MS-B86bl gives AgAlSiSe4 [I-4] (-1% uniaxial strain along [001]) a strain energy of 0.224 meV per atom and a tension-positive uniaxial stress of -0.260 GPa. vdW-DF2 gives tantalum monophosphide [I4_1md] (+1.6% biaxial strain in the (001) plane) a strain energy of 8.492 meV per atom and an average of the two in-plane principal stresses (tension taken as positive) of 4.908 GPa. LDA predicts that GaAl3N3As [P3m1] (-2.4% biaxial strain in the (0001) plane, other dimensions held) (remark: doubtful) has a strain energy of 15.60 meV per atom. WC gives RbC2N2Br [C2/m] (-2.25% biaxial strain in the (001) plane, other dimensions held) (remark: doubtful) a strain energy of 1.894 meV per atom and an average of the two in-plane principal stresses (tension taken as positive) of -0.360 GPa. HSE predicts that SbTe5 [P2/m] (+2% biaxial strain in the (001) plane) has a strain energy of 3.146 meV per atom and an average of the two in-plane principal stresses (tension taken as positive) of 0.810 GPa. rVV10 predicts that ZrTiSnSe6 [P3m1] (+1.5% uniaxial strain along [0001]) has a strain energy of 0.560 meV per atom and a tension-positive uniaxial stress of 0.486 GPa. r²SCAN gives AuIrS2 [R-3m] (+1% uniaxial strain along [0001]) a strain energy of 1.559 meV per atom and a tension-positive uniaxial stress of 2.583 GPa. r²SCAN gives VNi6Bi [P4/mmm] (-1% biaxial strain in the (001) plane) a strain energy of 1.740 meV per atom and an average of the two in-plane principal stresses (tension taken as positive) of -2.493 GPa. GGA-PBEsol predicts that RbK5P2 [P3m1] (+1.5% biaxial strain in the (0001) plane) has a strain energy of 1.769 meV per atom and an average of the two in-plane principal stresses (tension taken as positive) of 0.523 GPa. GGA-PBEsol predicts that CaGe4O9 [C2] (+0.5% biaxial strain in the (010) plane) has a strain energy of 0.373 meV per atom and an average of the two in-plane principal stresses (tension taken as positive) of 0.987 GPa. PET-OMat-S (machine-learned potential) predicts that GaAl6BN8 [P-4m2] (+2% biaxial strain in the (001) plane, other dimensions held) has a strain energy of 11.05 meV per atom and an average of the two in-plane principal stresses (tension taken as positive) of 8.376 GPa. r²SCAN predicts that Ba2Mg2SeS3 [Pmm2] (+2% uniaxial strain along [001], other dimensions held) has a strain energy of 2.940 meV per atom and a tension-positive uniaxial stress of 1.731 GPa. PET-OMat-S (machine-learned potential) predicts that Ga2AlP3 [I-4m2] (+1% biaxial strain in the (001) plane) has a strain energy of 1.642 meV per atom and an average of the two in-plane principal stresses (tension taken as positive) of 1.246 GPa. GGA-PBEsol gives Ca3S2Se [P-3m1] (-2.4% biaxial strain in the (10-10) plane) a strain energy of 10.64 meV per atom and an average of the two in-plane principal stresses (tension taken as positive) of -3.039 GPa. r²SCAN+D3(BJ) gives Sn3S2Se4 [Cm] (+0.5% biaxial strain in the (001) plane) a strain energy of 0.286 meV per atom and an average of the two in-plane principal stresses (tension taken as positive) of 0.354 GPa. LDA predicts that rock-salt strontia (+1% uniaxial strain along [110], other dimensions held) has a strain energy of 0.813 meV per atom and a tension-positive uniaxial stress of 1.807 GPa. r²SCAN+rVV10 gives InSbGeTe4 [R3m] (+2% biaxial strain in the (0001) plane, other dimensions held) a strain energy of 7.589 meV per atom and an average of the two in-plane principal stresses (tension taken as positive) of 1.914 GPa. GGA-PBEsol predicts that zinc(II) oxide [F-43m] (+1.5% uniaxial strain along [001]) has a strain energy of 0.393 meV per atom and a tension-positive uniaxial stress of 0.861 GPa. GFN1-xTB (tight binding) predicts that In3Al2P5 [I-4m2] (+2% biaxial strain in the (001) plane) has a strain energy of 4.537 meV per atom and an average of the two in-plane principal stresses (tension taken as positive) of 1.483 GPa. r²SCAN gives zinc-blende cadmium(II) selenide (-1% uniaxial strain along [110]) a strain energy of 0.452 meV per atom and a tension-positive uniaxial stress of -0.440 GPa. GFN1-xTB (tight binding) gives wurtzite SiGe (+1.2% shear strain between [11-20] and [0001]) a strain energy of 0.306 meV per atom and a shear stress of 0.357 GPa. mBEEF predicts that cesium hexachloroantimonate(V) [R-3] (+2.4% biaxial strain in the (0001) plane) has a strain energy of 1.664 meV per atom and an average of the two in-plane principal stresses (tension taken as positive) of 0.471 GPa. r²SCAN+rVV10 gives NaLuO2 [P6_3/mmc] (+2% uniaxial strain along [1-100]) a strain energy of 3.790 meV per atom and a tension-positive uniaxial stress of 4.617 GPa. WC predicts that GeSi7 [P-4m2] (-4.5% uniaxial strain along [001]) has a strain energy of 14.20 meV per atom and a tension-positive uniaxial stress of -4.598 GPa.